Simulation summary

SCAN+rVV10 predicts that KHClI (Pm) (at a pressure of 4 GPa) has a calculated band gap of 4.01 eV.
GFN1-xTB (tight binding) gives TiPt2S2Se4 (P3m1) (at a pressure of 4 GPa) a volume of 17.3 Å³ per atom.
DFT-HSE06 predicts that VAgZn2 (P4/mmm) (with the lattice vectors of VAgAl2) has a calculated band gap of 0.00 eV.
optB86b-vdW gives Lu4NO3 (Pm-3m) (on the lattice of Sc4NO3) a density of states within about 0.2 eV of the Fermi level of 0.219 states/eV per atom.
r²SCAN+D4 gives KICl2 (C2/c) a mean electronic relative permittivity of 2.875 and a long-wavelength refractive index (mean over directions) of 1.696.
DFT-r2SCAN gives KRb2Nb3O9 (P3m1) a formation energy of -2.77 eV per atom.
DFT-PBEsol gives Fr2AsOCl5 (I4mm) a formation energy of -1.26 eV per atom.
DFT (LDA) gives ZrSn2Se4Te2 (P3m1) (+1.5% biaxial strain in the (0001) plane) a density of states within about 0.2 eV of the Fermi level of 0.184 states/eV per atom, an energy relative to the unstrained cell of 3.738 meV/atom and a mean in-plane stress, positive in tension of 1.407 GPa.
DFT-PBEsol predicts that CoNi3Pd2 (P3m1) has a density of states within about 0.2 eV of the Fermi level of 1.388 states/eV per atom, a spin polarisation near the Fermi level of -65.79 %, a shear modulus (Hill average) of 89.00 GPa, a Young's modulus (Hill average) of 234.8 GPa, an elastic constant C11 of 371.2 GPa and an elastic constant C12 of 155.4 GPa.
rVV10 gives LaCl (C2/m) a volume of 33.1 Å³ per atom.
DFT-HSE06 gives K2Na2MgZn3P4 (Fmm2) (ε_[100] = +2%, uniaxial) a longest distance from P to its first shell of neighbours of 2.590 Å and a mean transverse strain of -0.682 %.
DFT-HSE06 predicts that LaCu2Zn2 (I4/mmm) has a volume of 18.8 Å³ per atom.
DFT-HSE06 predicts that HfFeNiSi2 (I-4m2) (ε_[001] = -1.6%, uniaxial) has a lowest optical phonon at the zone centre (negative if imaginary) of 136.4 cm⁻¹.
BEEF-vdW gives MgHfIrRh (F-43m) a bulk modulus of 166 GPa.
PET-MAD-S 1.6+D3(BJ) (machine-learned potential) predicts that strontium thioaluminate (I422) has a lowest optical phonon at the zone centre (negative if imaginary) of 74.10 cm⁻¹.
MACE-MPA-0 (machine-learned potential) gives Mg4As2O (I4/mmm) a shear modulus (Hill average) of 42.69 GPa, a Young's modulus (Hill average) of 108.8 GPa, an elastic constant C11 of 136.3 GPa, an elastic constant C12 of 35.01 GPa, an elastic constant C13 of 57.73 GPa and an elastic constant C33 of 155.1 GPa.